Computed values

Formula  Symmetry  Case  Functional  Remark  Result  experiment
AuSn2Bi2  C222, orthorhombic  -  r2SCAN+D3(BJ)  -  DOS within ~0.2 eV of E_F 0.498 states/eV per atom  -
TaSbO5  Pm, monoclinic  +3.6% axial strain along [010] at fixed cross-section  MACE-MPA-0 (machine-learned potential)  doubtful  strain energy E_s 30.50 meV per atom; uniaxial stress (+ tensile, − compressive) 17.80 GPa  -
MoPt2  Immm  -  PBEsol  -  largest Mo–ligand distance in the first coordination shell 2.781 Å  -
InAlSe3  Cm, monoclinic  -  PET-OMAD-S (machine-learned potential)  doubtful: it includes the strain energy of another functional's geometry  E_form -0.61 eV/atom  -
aluminum monoiodide (AlI)  C2/m, monoclinic  -  rev-vdW-DF2  -  first-shell ⟨d⟩ at the Al site 2.787 Å  -
HfZr2GeO8  Amm2, orthorhombic  P = 6 GPa  TPSS  -  computed bandgap 2.89 eV  -
CuCoPtNi  Pmmm, orthorhombic  under biaxial strain of +1.5% in the (100) plane  EAM (force field)  -  volume 11.8 A^3/atom  -
NaYF4  R-3m  +0.5% uniaxial strain along [0001]  PBE  doubtful  lowest Γ-point phonon frequency excluding acoustic modes (imaginary reported as negative) 93.67 cm⁻¹  -
L21 Co2FeAl  -  -  PW91  -  magnetic moment per atom 1.24 μB/atom  saturation moment per atom = 1.32 μB (L2_1, 4 K)
Mo2S3Te  P-6m2, hexagonal  under biaxial strain of -2% in the (0001) plane  LDA  -  strain energy E_s 11.27 meV per atom; mean in-plane stress (negative in compression) -5.155 GPa  -
GaAlP2  P-4m2  -2.4% biaxial strain in the (100) plane  PBEsol  doubtful  ε_∞ (isotropic average) 9.425; zero-frequency electronic refractive index (directional average) 3.070  -
CeHfN2  P4/mmm  -  PBEsol  -  computed bandgap 0.00 eV  -
TiSnS3Se  P3m1, trigonal  in the HfSnS3Se lattice  PBE+D3(BJ)  -  computed bandgap 0.17 eV  -
Ba2ZrTiO6  P4/mmm  -  PBE  -  lowest Γ-point phonon frequency excluding acoustic modes (imaginary reported as negative) -334.3 cm⁻¹  -
AgCuAl2  P2/m, monoclinic  under biaxial strain of +1.2% in the (001) plane  PET-OMAD-S (machine-learned potential)  -  lowest Γ-point phonon frequency excluding acoustic modes (imaginary reported as negative) 72.07 cm⁻¹  -
TiCoPtAl  Pmmm, orthorhombic  -  PBEsol  -  cell parameter a 3.505 Å; unit cell dimension b 3.838 Å; c 4.005 Å; density ρ 10.14 g/cm3; mean nearest-neighbor separation 2.599 Å  -